1. P3121 Se(10-10) on Pnnm FeAs2(010): r2SCAN+rVV10 work of interfacial separation 0.792 J m-2, minimum interfacial distance 2.30 Å, potential step due to the interface dipole -0.271 eV
2. Pnma CaZrO3(001) on I-42d CuInSe2(110): r2SCAN+rVV10 work of interfacial separation 1.06 J m-2, minimum interfacial distance 1.95 Å, potential step due to the interface dipole -1.10 eV
3. P63/mmc Re(0001) on P-3m1 Pr2O2S(0001): r2SCAN+rVV10 (remark: this method failed a lab check: work of separation) work of interfacial separation 1.41 J m-2
4. InP(110) on top of LiZnN(110): r2SCAN+rVV10 work of interfacial separation 1.00 J m-2, minimum interfacial distance 1.75 Å, potential step due to the interface dipole 1.40 eV